Task: estimate the RPBE ΔSCF on r2SCAN+rVV10 geometries result for a surface Rh atom (bonded to 9 Rh, and to Mo of the adsorbate; level with the adsorbate-free surface's top heavy atom) beside intact adsorbed MoOCl4 on adsorbate-free Rh (111) facet (coverage 1.01 × 10¹⁴ cm⁻²) (remark: its lab check passed, but had no case like this; at best metastable, as a reacted form is lower).
Answer: core-level Rh 3d5/2 binding energy (from the Fermi level, calibrated to one measured line) 306.59 eV and core-level Rh 3d5/2 binding-energy shift (relative to the substrate's own line) -0.63 eV